Q: What does r2SCAN+U give for K3FeO4 (Pnma)?
A: The calculated bandgap energy is 0.82 eV.

Task: estimate the r2SCANh result for ZnBeSe2 (Pmc21).
Answer: calculated bandgap energy 3.59 eV

Task: estimate the r2SCAN+U result for CaCrO3 (Pnma).
Answer: calculated bandgap energy 0.62 eV

Q: What does r2SCAN+rVV10 give for Eu2MgPBr3 (P-3m1)?
A: The calculated bandgap energy is 0.15 eV.

Q: What does PBE give for YbAuIn2 (Cmcm)?
A: The calculated bandgap energy is 0.00 eV.

Q: What does HSE06 give for LiAlO2 (P63mc)?
A: The calculated bandgap energy is 8.44 eV.

Q: What does DD-r2SCANH with spin-orbit coupling give for Cs2Mg(TeO3)2 (C2)?
A: The calculated bandgap energy is 6.40 eV.

Task: estimate the r2SCAN+rVV10 result for RaAg2SiSe4 (I222).
Answer: calculated bandgap energy 0.82 eV